Compound, Symmetry, Case, Method, Remark, Principal component of A(¹⁴N) with the smallest absolute value [MHz], Principal component of A(¹⁴N) with the second-largest magnitude [MHz], A(¹⁴N) principal value (largest in magnitude) [MHz], Core-polarization contribution to the ¹⁴N isotropic hyperfine coupling constant [MHz]
Si2N2O, Cmc21, "Al on Si's site next to O on N's site, charge +1, spin 1/2, about C1 symmetry, nucleus: N with 2 Si at 1.76 to 1.78 Å and 1 Al at 1.90 Å, with the most spin", HSE06 hybrid DFT, -, -11.3, -11.5, 96.5, -35.6
ordered Hf0.5Zr0.5O2, Pc, "nearest-neighbor N_O–Ga_Hf pair, polar orthorhombic phase, Hf and Zr in alternate (001) planes, charge -1, spin 1/2, on the O site with 2 Hf and 1 Zr at a mean 2.11 Å, about C1 symmetry, nucleus: N with 1 Ga at 1.95 Å, 1 Hf at 2.22 Å and 1 Zr at 2.25 Å, part of the defect and with the most spin", HSE06 hybrid DFT, this charge is never the stable one, -13.9, -14.1, 101, -39.4
wurtzite AlN, P63mc, "W on Al's site, charge 0, spin 3/2, about Cs symmetry, nucleus: N with 3 Al at 1.87 to 1.89 Å and 1 W at 2.00 Å, 2.0 Å from the atom with the most spin, mean of 2 alike", HSE06 hybrid DFT, the ground state is unsure, -0.95, 2.14, -2.43, -0.99
wurtzite GaN, P6_3mc, "nearest-neighbor Mn_Ga–Cd_Ga pair, charge +1, spin 1, about Cs symmetry, nucleus: N with 1 Mn at 1.74 Å, 2 Ga at 2.01 Å and 1 Cd at 2.28 Å, 1.74 Å from the atom with the most spin", HSE06 hybrid DFT, -, -1.37, -2.07, -8.34, 1.99
Hf1 O4 Si1, I4_1/amd, "nearest-neighbor Si_Hf–N_O pair, charge 0, spin 1/2, about Cs symmetry, nucleus: N with 2 Si at 1.78 to 1.93 Å and 1 Hf at 2.41 Å, part of the defect and with the most spin", HSE06 hybrid DFT, -, -6.70, -8.44, 114, -41.2
h-BN, P63/mmc, "C on B's site next to Mg on B's site, at the measured lattice, charge +1, spin 1/2, about C1 symmetry, nucleus: N with 2 B at 1.42 to 1.43 Å and 1 Mg at 1.97 Å, with the most spin", HSE06 hybrid DFT, -, 15.3, 17.0, 104, -28.8
beta-Si3N4, -, "nearest-neighbor V_N–Hf_Si pair, charge -2, spin 1/2, on the N site with 3 Si at a mean 1.74 Å, about Cs symmetry, nucleus: N with 3 Si at 1.71 to 1.82 Å, 3.84 Å from the atom with the most spin, mean of 2 alike", HSE06 hybrid DFT, -, 8.89, 8.96, 11.3, -0.50
polar orthorhombic HfO2, Pca2_1, "nearest-neighbor N_O–Mg_Hf pair, charge +2, spin 1/2, on the O site with 3 Hf at a mean 2.10 Å, about C1 symmetry, nucleus: N with 2 O at 1.34 to 1.36 Å, 1 Mg at 2.29 Å and 1 Hf at 2.31 Å, part of the defect and with the most spin", HSE06 hybrid DFT, the electron may be partly the host's own, -0.13, -1.45, 109, -36.3
cubic Y2O3, -, "nearest-neighbor N_O–Ge_Y pair, charge -1, spin 1/2, on the Y site with 6 O at a mean 2.28 Å, about C1 symmetry, nucleus: N with 1 Ge at 1.82 Å and 3 Y at 2.30 to 2.41 Å, part of the defect, 1.82 Å from the atom with the most spin", HSE06 hybrid DFT, this charge is never the stable one, 15.8, 16.0, 40.8, -7.91
beta-Ga2O3, -, "nearest-neighbor N_O–Fe_Ga pair, charge +1, spin 5/2, on the Ga site with 6 O at a mean 2.00 Å and the O site with 3 Ga at a mean 1.87 Å, about Cs symmetry, nucleus: N with 1 O at 1.51 Å, 2 Ga at 1.96 Å and 1 Fe at 2.09 Å, part of the defect, 2.09 Å from the atom with the most spin", HSE06 hybrid DFT, -, 7.12, 7.64, 11.4, -0.92
zincblende GaP, F-43m, "nearest-neighbor Si_Ga–N_P pair, charge 0, spin 1/2, about Cs symmetry, nucleus: N with 1 Si at 1.83 Å and 3 Ga at 2.12 to 2.14 Å, part of the defect, 1.83 Å from the atom with the most spin", HSE06 hybrid DFT, probably depends on the cell's size, 216, 217, 218, 6.33